Calculated properties

1. Pt2Se3Te (space group P3m1): vdW-DF-cx D(E) averaged from about 0.4 eV below to about 0.4 eV above EF 0.314 states/eV per atom
2. Y2BiO2 (space group I4/mmm, #139), Ga_{Bi} defect, 1 in 5: r2SCAN+SOC substitution energy E_sub 1.55 eV
3. Fe3Rh4Cu (space group P4/mmm, #123): DFT-r2SCAN D(E) averaged from about 0.4 eV below to about 0.4 eV above EF 0.552 states/eV per atom, spin polarisation in the vicinity of the Fermi level -27.45 %, largest on-site spin moment 3.460 μ_B
4. Ba2CuZn (space group P6_3/mmc, #194), Fe_{Cu} defect, 1 in 8: DFT-PBEsol (remark: doubtful) spin polarisation in the vicinity of the Fermi level -7.71 %, total magnetization of the cell 2.212 μ_B